| crystal | symmetry | lab value | method | result |
|---|---|---|---|---|
| AgF$_6$K$_2$Rh | No. 9 | - | DFT (r2SCAN) | magnetic moment 0.00 μB/atom |
| AgCrF$_2$O | No. 140 | - | r2SCAN+rVV10 | calculated band gap 0.89 eV |
| Y2ScSi2 | P4/mbm | - | DFT (r2SCAN) | magnetic moment 0.12 μB/atom |
| BeP2O4F4 | Cc | - | r2SCAN+rVV10 | density 2.41 g/cm³; energy above competing phases -30 meV/atom; cohesive energy 5.13 eV/atom |
| MoO$_6$Ra$_2$Sr | No. 225 | - | hybrid DFT (HSE06) | calculated least direct gap 3.49 eV |
| BaF$_4$Pd | No. 140 | density = 5.16 g/cm³ (KBrF4 type, X-ray) | DFT (r2SCAN) | density 5.11 g/cm³; energy above competing phases -10 meV/atom; cohesive energy 4.43 eV/atom |
| GdHS | No. 187 | - | DFT (r2SCAN) | bulk modulus 94 GPa |
| Ba$_2$LaO$_6$Ru | No. 148 | - | hybrid DFT (HSE06) | calculated least direct gap 2.55 eV; density 6.53 g/cm³; energy above competing phases -22 meV/atom |
| BaCl$_3$O$_3$Re | No. 4 | - | r2SCAN+rVV10 | formation energy -2.04 eV/atom |
| RbFe4Ni3As2 | R-3m | - | DFT (r2SCAN) | bulk modulus 77 GPa |
| zinc manganite | No. 70 | - | r2SCAN+U+rVV10 | largest atomic moment 3.32 μB; magnetisation 0.00 T; lead of parallel spins over the best other order -45.7 meV per magnetic atom |
| lead metasilicate | No. 14 | PbSiO3 (phase not stated): density = 6.49 g/cm³ (given as specific gravity) | DFT (r2SCAN) | density 6.08 g/cm³; energy above competing phases 27 meV/atom; cohesive energy 5.54 eV/atom |